Calculated properties

Within r²SCAN, Ti<sub>2</sub>NP [P6<sub>3</sub>/mmc] is found to have an energy of formation of -1.58 eV/atom.
Within LDA, Ca<sub>2</sub>Pd<sub>3</sub>Sn<sub>2</sub> [R3m] is found to have an energy of formation of -0.75 eV/atom.
Within r²SCAN, K<sub>2</sub>HfCl<sub>2</sub>Br<sub>4</sub> [C2/m] is found to have an energy of formation of -2.06 eV/atom.
BaPt2In2 [I4/mmm] was studied in HSE06, where its energy of formation equals -0.78 eV/atom.
Sc<sub>2</sub>Pd<sub>2</sub>Zn [Immm] was studied in r2SCAN+rVV10 (remark: doubtful: it includes the strain energy of another functional's geometry), where its energy of formation equals -0.76 eV/atom.
Within HSE06, Li<sub>3</sub>TaSe<sub>3</sub>S [Cm] is found to have an energy of formation of -1.17 eV/atom.
Within rMS-RPBEl, YCuNiP<sub>2</sub> [I-4m2] is found to have an energy of formation of -0.80 eV/atom.
Within PBEsol, TiAg<sub>2</sub> [Cmcm] (remark: not the ground state) is found to have an energy of formation of -0.01 eV/atom.
Within LDA, BeCd<sub>3</sub>SeTe<sub>3</sub> [Cm] (remark: doubtful: it includes the strain energy of another functional's geometry) is found to have an energy of formation of -0.33 eV/atom.
TiMo<sub>3</sub>S<sub>2</sub>Se<sub>6</sub> [P3m1] was studied in r2SCAN+D3(BJ), where its energy of formation equals -0.91 eV/atom.
Within HSE06, YNbO<sub>4</sub> [I4<sub>1</sub>/amd] is found to have an energy of formation of -3.28 eV/atom.
In2Sc3P3N2 [C2/m] was studied in r2SCAN+D3(BJ), where its energy of formation equals -0.94 eV/atom.